Computed values

Crystal	Symmetry	Method	Result
Fe3Co4Ge2	P-3m1	PBEsol+SOC	net moment 1.4 μB/atom
SrMg2Pb2	I4/mmm	HISS	calculated band gap 0.0 eV
AgAlGeSe3S	P1	r2SCAN+D3(BJ)	calculated band gap 1.9 eV
HfAuGa	F-43m	r²SCAN	mean electron mass 0.42 m_e